Computed values

With DFT (r2SCAN), we obtain for MnAu8In2 in Immm a Mn-site Vzz of 1.23 ×10²¹ V/m², an EFG asymmetry parameter η at the Mn site of 0.85, a magnitude of e²qQ/h at the Mn site of 9.81 MHz, a max. NQR freq. (Mn) of 2.66 MHz, an In-site Vzz of -6.31 ×10²¹ V/m² and an EFG asymmetry parameter η at the In site of 0.12.

Calculations on SnMnZnF₆ in P-31c with hybrid DFT (HSE06) yield a computed smallest direct gap of 4.79 eV and a computed band gap including spin-orbit coupling of 4.07 eV.

Calculations on RuRhBaO₆ in P312 with DFT (r2SCAN) yield a magnitude of e²qQ/h at the O site of 3.34 MHz and a max. NQR freq. (O) of 0.928 MHz.

Calculations on Ag₄Mg₂La₃ in C2/m with DFT (r2SCAN) yield a real part ε1 of the complex permittivity for 633 nm light of -11 and an optical dielectric constant (imaginary part, 633 nm) of 12.